We ran r2SCAN on an O atom (bonded to 2 In and 1 Zn; 2.99 Å from the defect) at an O vacancy holding two H (charge 0; as two H on metals; the missing O was bonded to 1 In and 2 Ga; nearest metals Ga at 1.6 Å, In at 2.2 Å, Ga at 2.5 Å, Zn at 2.9 Å and Ga at 3.6 Å) in low-density amorphous InGaZnO₄ (5.53 g/cm³) (remark: not checked against measurements; a learned potential made the glass; with the core hole its sign may differ) and found that its initial-state O 1s binding-energy shift (relative to its element's mean in the defect-free film) is -0.19 eV and its initial-state O 1s binding-energy shift (relative to the same atom without the defect) is -0.04 eV.

We ran r2SCAN on an O atom (bonded to 2 In and 2 Zn; 3.02 Å from the defect) at an O vacancy holding one H (charge +1; as H on metal; the missing O was bonded to 2 In and 1 Ga; nearest metals Ga at 1.6 Å, In at 2.1 Å, In at 2.9 Å, In at 3.1 Å and Ga at 3.2 Å) in amorphous In-Ga-Zn oxide (In:Ga:Zn = 4:2:3) (remark: not checked against measurements; a learned potential made the glass; without the cell's charged background, about 0.2 eV higher per unit of positive charge; with the core hole its sign may differ) and found that its initial-state O 1s binding-energy shift (relative to its element's mean in the defect-free film) is -0.20 eV and its initial-state O 1s binding-energy shift (relative to the same atom without the defect) is -0.06 eV.

When an O atom (bonded to 3 In; 3.15 Å from the defect) at an O vacancy holding two H (charge 0; as two H on metals; the missing O was bonded to 4 In; nearest metals In at 2.1 Å, In at 2.1 Å, In at 2.3 Å, In at 2.5 Å and In at 3.5 Å) in a-InZnO (In:Zn = 1:1) is calculated with r2SCAN (remark: not checked against measurements; a learned potential made the glass; includes a lasting rearrangement of the glass; with the core hole its sign may differ), the initial-state O 1s binding-energy shift (relative to its element's mean in the defect-free film) is -0.63 eV and the initial-state O 1s binding-energy shift (relative to the same atom without the defect) is -0.39 eV.

When an O atom (bonded to 2 In and 1 Ga; 3.48 Å from the defect) at an O vacancy (charge +2; the missing O was bonded to 2 In and 1 Ga; nearest metals In at 2.4 Å, In at 2.5 Å, Ga at 3.0 Å, In at 3.2 Å and Ga at 3.4 Å) in a-InGaO (In:Ga = 3:1) is calculated with r2SCAN (remark: not checked against measurements; a learned potential made the glass; without the cell's charged background, about 0.2 eV higher per unit of positive charge; with the core hole its sign may differ), the initial-state O 1s binding-energy shift (relative to its element's mean in the defect-free film) is 0.32 eV and the initial-state O 1s binding-energy shift (relative to the same atom without the defect) is 0.03 eV.